{"compound": "Ag₃Ni₅", "space_group": "Cmmm", "method": "vdW-DF-C09", "net magnetic moment μ [μB/atom]": 0.26}
{"compound": "Sc3Pd2Zn", "space_group": "P4/mmm", "system": "(110) surface, 7.0 Å film", "method": "r2SCAN+SOC", "work function [eV]": 3.65}
{"compound": "Ga₃In₄P₆As", "space_group": "Imm2", "system": "V_In (q = 0) (site 2 of 4), 28-atom simulation cell", "method": "HLE16", "largest on-site spin moment [Bohr magnetons]": 0.364}
{"compound": "MgTl2Cl4", "space_group": "C2/m", "system": "(110) surface, 10.8 Å film", "method": "SCAN", "remark": "doubtful: it includes the strain energy of another functional's geometry", "surface energy γ [J/m2]": 0.20}
{"compound": "Ga5As4Sb", "space_group": "I-4", "system": "neutral As interstitial, 40-atom cell", "method": "r2SCAN+D4", "net spin magnetic moment per cell [Bohr magnetons]": 1, "largest on-site spin moment [Bohr magnetons]": 0.258}
{"compound": "Al₆Cu₂CoIr", "space_group": "P3m1", "system": "V_Co (q = 0), supercell size: 40 atoms, reference: pure elements", "method": "PBEsol", "formation energy [eV]": 1.82}
{"compound": "Mo₂WTaS₈", "space_group": "Pm", "system": "V_S (q = 0) (site 5 of 8), supercell size: 24 atoms, reference: pure elements", "method": "rVV10", "formation energy [eV]": 3.32}
{"compound": "NbMo8", "space_group": "I4/mmm", "system": "(110) surface, 6.7 Å film", "method": "r²SCAN", "computed band gap Eg [eV]": 0.00}
{"compound": "Pt₄HfS₂Se₈", "system": "isolated sheet", "method": "rev-vdW-DF2", "computed maximum bandgap in the neighbourhood of the Fermi energy [eV]": 0.811, "computed energy gap between occupied and unoccupied states [eV]": 0.811}
{"compound": "In₅CoHf", "space_group": "P4/mmm", "method": "r2SCAN-L", "mean density of states in a window of roughly ±0.4 eV centred on EF [states/eV per atom]": 0.471}
{"compound": "CoRu₂", "space_group": "P-6m2", "method": "r2SCAN+rVV10", "mean density of states in a window of roughly ±0.2 eV centred on EF [states/eV per atom]": 0.919, "near-EF spin polarization [%]": -11.91, "largest on-site spin moment [Bohr magnetons]": 1.739}
{"compound": "Mg2AuGaSe4", "space_group": "I-42m", "method": "PET-OMat-S (machine-learned potential)", "ΔHf [eV per atom]": -0.78}
{"compound": "GeSeTe", "space_group": "C2/m", "system": "isolated sheet, number of layers: 2", "method": "rVV10", "mean density of states in a window of roughly ±0.2 eV centred on EF [states/eV per atom]": 0.412}
{"compound": "Ru₂SrGe₂", "space_group": "I4/mmm", "system": "(100) surface, 6.4 Å slab", "method": "TASK", "mean density of states in a window of roughly ±0.2 eV centred on EF [states/eV per atom]": 0.493}
{"compound": "CoIr₂Mo", "space_group": "I4/mmm", "system": "Hᵢ (q = 0), 32-atom simulation cell", "method": "PBEsol", "mean density of states in a window of roughly ±0.4 eV centred on EF [states/eV per atom]": 0.912, "near-EF spin polarization [%]": -13.01, "net spin magnetic moment per cell [Bohr magnetons]": 8.994, "largest on-site spin moment [Bohr magnetons]": 1.043}
{"compound": "Mg₂RaS₃", "space_group": "Immm", "system": "(010) surface, 7.8 Å slab", "method": "HLE16", "computed band gap Eg [eV]": 2.94}